Computed values

MoTa₂O₆ (P3̄1m, trigonal) by r2SCAN+U → density 8.58 g/cm³, energy above competing phases 143 meV/atom
Sc₂C (P3̄m1, trigonal) by r²SCAN → density 3.13 g/cm³, energy above competing phases 26 meV/atom, cohesive energy 5.78 eV/atom, states at Fermi level 0.44 per eV per atom